Q: What does r2SCAN with a full core hole give for an O atom (neighbours Ga at 1.83 Å (which has 4 O), Ga at 1.92 Å (4 O), Zn at 2.12 Å (5 O)) in amorphous InGaZnO4 (undefected host, quenched structure no. 2, broadening width 1 eV, energies corrected to reproduce the experimental peak in ZnO) (remark: not checked against measurements; a learned potential made the glass)?
A: The peak cross-section of the O K-edge absorption (1st of 3 peaks) is 1.13 Mb, the peak cross-section of the O K-edge absorption (2nd of 3 peaks) is 0.80 Mb and the peak cross-section of the O K-edge absorption (3rd of 3 peaks) is 0.36 Mb.